First-principles data

* reaction Cu(hfac)2* + H* → Cu(hfac)* + Hhfac* on Cu(111), Hhfac: hexafluoroacetylacetone (enol), hfac: hexafluoroacetylacetonate: RPBE//rev-vdW-DF2 (remark: a lower path, on which other bonds change too, may exist; a lower minimum lies just before the saddle; only an estimate, as no saddle converged) barrier height from the separately adsorbed reactants 1.66 eV
* *AlH(CH3)2I + *Cu → *Al(CH3)2I + *CuH on CuAl(001) (η2, Al/Cu-terminated, cell axes b < c < a): RPBE//rev-vdW-DF2 (remark: the saddle is only one stage's, and another may be higher; the barrier may be too low, as DFT didn't follow the whole path; DFT didn't follow the whole path) barrier height from the separately adsorbed reactants 0.18 eV
* the reaction Hf(NH)I2* + H* → Hf(NH)I* + HI* on Hf/N-terminated HfN(100): r2SCAN+rVV10//rev-vdW-DF2 (remark: the same calculation in rev-vdW-DF2 missed its lab check; a lower minimum lies just before the saddle; the saddle is mainly another motion than the bond's breaking; a reactant or product has no intact minimum) barrier height from the separately adsorbed reactants 3.43 eV
* RuCl4* + H* → RuCl3* + HCl* on RuAl(110) (Al/Ru termination): optB88-vdW//rev-vdW-DF2 (remark: the same calculation in rev-vdW-DF2 missed its lab check; only an estimate, as no saddle converged) barrier height from the separately adsorbed reactants 2.35 eV
* reaction CuCl* + H* → Cu* + HCl* on Al-terminated θ-CuAl2(001) precovered with 19.2 H per nm², 1.46 nm² cell: rev-vdW-DF2 (remark: this method missed its lab check on clean surfaces' barriers; the surface itself rearranges; the layer rearranges into a higher form than its reference, and a lower one may exist) barrier height from the separately adsorbed reactants 2.26 eV, transition-state energy relative to the separately adsorbed products 0.96 eV
* H2O* + I* → HI* + OH* on Ti5Si3(0001) (Si/Ti termination): r2SCAN+rVV10//rev-vdW-DF2 (remark: the same calculation in rev-vdW-DF2 missed its lab check; run without spin, with rev-vdW-DF2's change with spin added; the program warned about an electronic state; only an estimate, as no saddle converged) barrier height from the separately adsorbed reactants 1.57 eV
* step from cyclo[C(CHCH2)CHCHCHCH]* and O* (initial state) to cyclo[C(CHCH)CHCHCHCH]* and OH* (final state) on the Rh(100) facet: r2SCAN+rVV10//rev-vdW-DF2 (remark: the same calculation in rev-vdW-DF2 missed its lab check) barrier height from the separately adsorbed reactants 1.29 eV
* reaction Ru(CH2CHCHCH2)(PhEt)* + O* → Ru(CH2CHCHCH2)* + cyclo[C(CH2CH3)CH(O)CHCHCHCH]* on Ru(10-15) precovered with 5.9 O per nm², 1.69 nm² cell, PhEt: ethylbenzene: optB88-vdW//rev-vdW-DF2 (remark: the same calculation in rev-vdW-DF2 missed its lab check on clean surfaces' barriers; the layer rearranges into a higher form than its reference, and a lower one may exist; the search may have missed a lower arrangement of the layer; only an estimate, as no saddle converged) barrier height from the separately adsorbed reactants 1.31 eV
* the reaction TiBr4* + Al* → TiBr3* + AlBr* on Al-terminated Al3Ti(110) precovered with 17.1 Al per nm², 1.4 nm² cell: r2SCAN+rVV10//rev-vdW-DF2 (remark: the same calculation in rev-vdW-DF2 missed its lab check on clean surfaces' barriers; the surface itself rearranges; the layer rearranges into a higher form than its reference, and a lower one may exist; the path may rise further; only an estimate, as no saddle converged) barrier height from the separately adsorbed reactants 0.06 eV
* step MoOCl3* + Al* → MoOCl2* + AlCl* on Mo(110) with a preadsorbed Al coverage of 14.3 nm⁻², 1.12 nm² cell: rev-vdW-DF2 (remark: this method missed its lab check on clean surfaces' barriers; it may split as it lands) barrier height from the separately adsorbed reactants 0.73 eV
* the reaction ZrBr4* + AlH2* → AlH2Br* + ZrBr3* on Al-terminated D023-ZrAl3(110): r2SCAN+rVV10//rev-vdW-DF2 (remark: the same calculation in rev-vdW-DF2 missed its lab check) barrier height from the separately adsorbed reactants 0.43 eV
* the reaction Ir(CH2CHCH2)* + O* → Ir(CH2CHCH)* + OH* on Ir(100): optB88-vdW//rev-vdW-DF2 (remark: the same calculation in rev-vdW-DF2 missed its lab check) barrier height from the separately adsorbed reactants 0.90 eV
* the reaction SiH4* + F* → SiH3* + HF* on Si-terminated tetragonal MoSi2(112) precovered with 16.9 F per nm², 1.24 nm² cell: rev-vdW-DF2 (remark: this method missed its lab check on clean surfaces' barriers; the surface itself rearranges; the layer has a lower arrangement that the search missed; the layer rearranges into a lower form than its reference; may include a further rebuilding of the surface; the barrier may be too low, as DFT didn't follow the whole path) barrier height from the separately adsorbed reactants 2.63 eV
* CH2CHCH* + O* → CH2CHC* + OH* on Pt(111): rev-vdW-DF2 (remark: this method missed its lab check) barrier height from the separately adsorbed reactants 1.35 eV
* the reaction HfI4* + Si* → HfI3* + SiI* on Si-terminated HfSi(210) (axes b < c < a): RPBE//rev-vdW-DF2 barrier height from the separately adsorbed reactants 0.69 eV
* the reaction Si3H8* + F* → SiH3SiH2SiH2* + HF* on Si-terminated C54-TiSi2(111) precovered with 13.2 F per nm², 1.36 nm² cell: RPBE//rev-vdW-DF2 (remark: the surface itself rearranges; the layer rearranges into a lower form than its reference; it may split as it lands; the layer has a lower arrangement that the search missed; the barrier may be too high, as the path starts above the reactants' lowest state; the search may have missed a lower arrangement of the layer; may include a further rebuilding of the surface; the layer is metastable) barrier height from the separately adsorbed reactants 2.76 eV
* reaction Si3H8* + I* -> SiH3SiH2SiH2* + HI* on silicon-terminated NbSi2(10-12) precovered with 5.2 I/nm², 1.53 nm² cell: rev-vdW-DF2 (remark: this method missed its lab check on clean surfaces' barriers; an adsorbed state may be short-lived; the barrier may be too high, as the path starts above the reactants' lowest state; the surface itself rearranges) barrier height from the separately adsorbed reactants 1.90 eV
* Co(CH2CHCH2)(CO)3* + O* → Co(CH2CHCH2)(CO)2* + CO2* on Co(0001): rev-vdW-DF2 (remark: this method missed its lab check; a ligand is bound by another atom than usual; the saddle is only one stage's, and another may be higher; DFT didn't follow the whole path) barrier height from the separately adsorbed reactants 1.43 eV
* the reaction Ni(CH2CHCH2)(Cp)* + H* → Ni(CH2CHCH2)* + CpH* on Ni-terminated δ-Ni2Si(100) (axes b < a < c) precovered with 7.6 H per nm², 1.05 nm² cell: optB88-vdW//rev-vdW-DF2 (remark: the same calculation in rev-vdW-DF2 missed its lab check on clean surfaces' barriers; the layer rearranges into a higher form than its reference, and a lower one may exist; an adsorbate's ring lies on the surface, and has nearly left its metal; the barrier may be too low, as DFT didn't follow the whole path; DFT didn't follow the whole path) barrier height from the separately adsorbed reactants 0.56 eV
* Ni(CH3)Cl* + H* → NiCl* + CH4* on Al-terminated Ni2Al3(10-11): r2SCAN+rVV10//rev-vdW-DF2 (remark: the same calculation in rev-vdW-DF2 missed its lab check; the saddle is only one stage's, and another may be higher; DFT didn't follow the whole path) barrier height from the separately adsorbed reactants 1.22 eV